First-principles data

formula	space group	system	method	remark	result
zinc blende GaAs	No. 216	V_{Ga}-Sn_{Ga}, in the lowest form on its migration path	HSE06 hybrid DFT	a rival form or path lies close; the same calculation in r2SCAN missed its lab check	lowest principal value of the elastic dipole tensor for q = -2, EF = E_VBM (positive = expansive) -3.3 eV; intermediate principal value of the elastic dipole tensor (positive = expansive) for charge state -2, Fermi level at the VBM -2.6 eV; P1 in the -2 charge state for EF = Ev (elastic dipole principal values ordered P1 ≥ P2 ≥ P3, positive for dilatation of the crystal) -2.1 eV
baddeleyite-type HfO2	-	point defect Fe_{Hf}, in its lowest form at each charge	DD-r2SCAN	the spin is unsure; the supercell may bias an open shell's anisotropy; not checked against measurements	P_min (q = 0), lowest principal value of the elastic dipole tensor Pij (P > 0 for expansion) -11.7 eV; intermediate eigenvalue of the elastic dipole tensor in charge state 0 (positive for lattice expansion) -3.6 eV; P1 in the 0 charge state (elastic dipole principal values ordered P1 ≥ P2 ≥ P3, positive for dilatation of the crystal) 0.7 eV
low quartz (SiO2)	-	point defect Cu_{i}, in its lowest form at each charge	HSE06 hybrid DFT	a doubtful state; not checked against measurements	lowest principal value of the elastic dipole tensor for q = -1, EF = E_VBM (positive = expansive) -1.0 eV; intermediate principal value of the elastic dipole tensor (positive = expansive) for charge state -1, Fermi level at the VBM 9.7 eV; P1 in the -1 charge state for EF = Ev (elastic dipole principal values ordered P1 ≥ P2 ≥ P3, positive for dilatation of the crystal) 14.3 eV
InGaZnO4	P2/m	Hf on In's site next to a vacancy of Ga, with its cations ordered, in its lowest form at each charge	DD-r2SCAN	the supercell may bias an open shell's anisotropy; not checked against measurements	lowest principal value of the elastic dipole tensor for q = -1, EF = E_VBM (positive = expansive) -1.1 eV; intermediate principal value of the elastic dipole tensor (positive = expansive) for charge state -1, Fermi level at the VBM 4.4 eV; P1 in the -1 charge state for EF = Ev (elastic dipole principal values ordered P1 ≥ P2 ≥ P3, positive for dilatation of the crystal) 9.0 eV
β-Si3N4	No. 176	point defect Rh_{Si}, in its lowest form at each charge	HSE06 hybrid DFT	the supercell may bias an open shell's anisotropy; not checked against measurements	lowest principal value of the elastic dipole tensor for q = -1, EF = E_VBM (positive = expansive) 3.3 eV; intermediate principal value of the elastic dipole tensor (positive = expansive) for charge state -1, Fermi level at the VBM 17.7 eV; P1 in the -1 charge state for EF = Ev (elastic dipole principal values ordered P1 ≥ P2 ≥ P3, positive for dilatation of the crystal) 20.6 eV
monoclinic Ga2O3	-	point defect S_{O}, in its lowest form at each charge	DD-r2SCAN	not checked against measurements	P_min (q = 0), lowest principal value of the elastic dipole tensor Pij (P > 0 for expansion) 10.7 eV; intermediate eigenvalue of the elastic dipole tensor in charge state 0 (positive for lattice expansion) 13.6 eV; P1 in the 0 charge state (elastic dipole principal values ordered P1 ≥ P2 ≥ P3, positive for dilatation of the crystal) 18.8 eV
4H-SiC	-	H_{i}-B_{Si}, in its lowest form at each charge	DD-r2SCAN	not checked against measurements	P_min (q = 0), lowest principal value of the elastic dipole tensor Pij (P > 0 for expansion) -8.2 eV; intermediate eigenvalue of the elastic dipole tensor in charge state 0 (positive for lattice expansion) -8.2 eV; P1 in the 0 charge state (elastic dipole principal values ordered P1 ≥ P2 ≥ P3, positive for dilatation of the crystal) 10.4 eV
c-Si	-	B_{Si}-As_{Si}, in its lowest form at each charge	HSE06 hybrid DFT	-	P_min (q = 0), lowest principal value of the elastic dipole tensor Pij (P > 0 for expansion) -9.7 eV; intermediate eigenvalue of the elastic dipole tensor in charge state 0 (positive for lattice expansion) -9.7 eV; P1 in the 0 charge state (elastic dipole principal values ordered P1 ≥ P2 ≥ P3, positive for dilatation of the crystal) -9.1 eV
HfSiO4	No. 141	V_{O}-V_{O}, in its lowest form at each charge	DD-r2SCAN	not checked against measurements	lowest principal value of the elastic dipole tensor for q = +4, EF = E_VBM (positive = expansive) 0.9 eV; intermediate principal value of the elastic dipole tensor (positive = expansive) for charge state +4, Fermi level at the VBM 6.4 eV; P1 in the +4 charge state for EF = Ev (elastic dipole principal values ordered P1 ≥ P2 ≥ P3, positive for dilatation of the crystal) 15.9 eV
2H-AlN	-	V_{N}-Si_{Al}, in its lowest form at each charge	HSE06 hybrid DFT	not checked against measurements	lowest principal value of the elastic dipole tensor for q = +1, EF = E_VBM (positive = expansive) -10.3 eV; intermediate principal value of the elastic dipole tensor (positive = expansive) for charge state +1, Fermi level at the VBM -4.4 eV; P1 in the +1 charge state for EF = Ev (elastic dipole principal values ordered P1 ≥ P2 ≥ P3, positive for dilatation of the crystal) 3.9 eV
α-Al2O3	No. 167	point defect As_{O}, in its lowest form at each charge	DD-r2SCAN	not checked against measurements	lowest principal value of the elastic dipole tensor for q = -1, EF = E_VBM (positive = expansive) 25.2 eV; intermediate principal value of the elastic dipole tensor (positive = expansive) for charge state -1, Fermi level at the VBM 40.6 eV; P1 in the -1 charge state for EF = Ev (elastic dipole principal values ordered P1 ≥ P2 ≥ P3, positive for dilatation of the crystal) 50.3 eV
monoclinic ZrO2	P21/c	Pb on Zr's site, in its lowest form at each charge	DD-r2SCAN	not checked against measurements	lowest principal value of the elastic dipole tensor for q = -2, EF = E_VBM (positive = expansive) 13.5 eV; intermediate principal value of the elastic dipole tensor (positive = expansive) for charge state -2, Fermi level at the VBM 21.0 eV; P1 in the -2 charge state for EF = Ev (elastic dipole principal values ordered P1 ≥ P2 ≥ P3, positive for dilatation of the crystal) 28.3 eV
C54-TiSi2	-	point defect Mn_{Ti}	DFT (PBEsol)	not checked against measurements	algebraically smallest eigenvalue of Pij, the elastic dipole tensor (positive if the crystal expands) -8.4 eV; intermediate eigenvalue of the elastic dipole tensor (positive for lattice expansion) -8.4 eV; highest principal component of the elastic dipole tensor, P_max (positive for expansion of the host) -7.3 eV
wurtzite GaN	P63mc	Pd on Ga's site, in its lowest form at each charge	HSE06 hybrid DFT	not checked against measurements	P_min (q = 0), lowest principal value of the elastic dipole tensor Pij (P > 0 for expansion) 6.4 eV; intermediate eigenvalue of the elastic dipole tensor in charge state 0 (positive for lattice expansion) 6.4 eV; P1 in the 0 charge state (elastic dipole principal values ordered P1 ≥ P2 ≥ P3, positive for dilatation of the crystal) 6.8 eV
zinc-blende SiGe	F-43m	B on Si's site next to a vacancy of Si, an ordered alloy, in its lowest form at each charge	DD-r2SCAN	the spin is unsure; not checked against measurements	lowest principal value of the elastic dipole tensor for q = -1, EF = E_VBM (positive = expansive) -14.6 eV; intermediate principal value of the elastic dipole tensor (positive = expansive) for charge state -1, Fermi level at the VBM -12.7 eV; P1 in the -1 charge state for EF = Ev (elastic dipole principal values ordered P1 ≥ P2 ≥ P3, positive for dilatation of the crystal) -12.4 eV